Calculated properties

- VTi3C2N2 (P4/mmm, tetragonal), vanadium-site niobium, sublattice concentration 1/4: r2SCAN+SOC energy of substitution -0.2 eV
- InIr2Nb2 (P4/mbm, tetragonal), indium-site germanium, sublattice concentration 1/6: HSE06 energy of substitution 0.6 eV